DFT results

Q: What does r2SCAN-D4//ωB97X-D3(BJ) give for gaseous BCl3(NMe3) (name: trichloro(trimethylamine)boron) (remark: not checked against measurements; the ion is at best metastable)?
A: The VDE of the anionic complex of weakly interacting fragments is 2.00 eV.

Task: estimate the r2SCAN-D4//ωB97X-D3(BJ) result for gaseous Mo(SiMe3)F5 (name: pentafluoro(trimethylsilyl)molybdenum) (remark: not checked against measurements; lacks the spin-orbit correction).
Answer: VDE of the anionic complex of weakly interacting fragments 3.22 eV

Q: What does ωB97M-V//ωB97X-D3(BJ) give for gaseous ZrCl(NMe2) (name: chloro(dimethylamido)zirconium) (remark: not checked against measurements)?
A: The VDE (anion) is 0.95 eV.

Q: What does r2SCAN-D4//ωB97X-D3(BJ) give for gaseous IrHF (name: fluorohydridoiridium) (remark: not checked against measurements)?
A: The VDE (anion) is 2.78 eV.